Compound, Functional, Remark, Result
cubic Fe(110) on a tetragonal CuGaTe₂(110) substrate, r2SCAN+rVV10 with HSE06 band edges, this method failed a lab check: a barrier's change between two metals on one substrate, electron injection barrier 0.561 eV; hole injection barrier 0.639 eV
cubic TiC(100) on a cubic FeSi(100) substrate, r2SCAN+rVV10 with HSE06 band edges, this method failed a lab check: a barrier's change between two metals on one substrate, electron injection barrier 0.789 eV; hole injection barrier 0.666 eV
film of Mo(110) on polar orthorhombic hafnia-structured ZrO₂(100), r2SCAN+rVV10 with HSE06 band edges, -, electron injection barrier 1.22 eV
Ge(111) contacted by PdSi, r2SCAN with HSE06 band edges, -, electron injection barrier 0.668 eV; hole injection barrier -0.0153 eV
"cubic FeCo(110) on a cubic KZnF₃(100) substrate, fit 2", r2SCAN+rVV10 with HSE06 band edges, this method failed a lab check: a barrier's change between two metals on one substrate, electron injection barrier 2.50 eV; hole injection barrier 3.87 eV
cubic Al(110) on a monoclinic ZnV₂O₆(001) substrate, r2SCAN+rVV10 with HSE06 band edges, this method failed a lab check: a barrier's change between two metals on one substrate, electron injection barrier 0.505 eV; hole injection barrier 3.08 eV
orthorhombic NiB(010) on a cubic In₂O₃(110) substrate, r2SCAN+rVV10 with HSE06 band edges, this method failed a lab check: a barrier's change between two metals on one substrate, electron injection barrier 0.168 eV; hole injection barrier 2.44 eV
BAs(001) contacted by NiGe, r2SCAN with HSE06 band edges, this method failed a lab check: a barrier's change between two contacts on one III–V crystal; this method failed a lab check: a barrier's change between two nitrides or other such compounds on Si or Ge, electron injection barrier 1.41 eV; hole injection barrier 0.348 eV
"cubic Al(111) on a rhombohedral InF₃(011̄2) substrate, fit 2", r2SCAN+rVV10 with HSE06 band edges, this method failed a lab check: a barrier's change between two metals on one substrate, electron injection barrier 0.400 eV; hole injection barrier 6.04 eV
cubic Al(100) on a cubic CrN(100) substrate, r2SCAN+rVV10 with HSE06 band edges, this method failed a lab check: a barrier's change between two metals on one substrate, electron injection barrier 0.631 eV; hole injection barrier 0.987 eV
cubic Al(100) on a cubic CaS(100) substrate, r2SCAN+rVV10 with HSE06 band edges, this method failed a lab check: a barrier's change between two metals on one substrate, electron injection barrier 0.699 eV; hole injection barrier 2.70 eV
cubic Co(100) on a cubic CaS(100) substrate, r2SCAN+rVV10 with HSE06 band edges, this method failed a lab check: a barrier's change between two metals on one substrate, electron injection barrier 0.661 eV; hole injection barrier 2.73 eV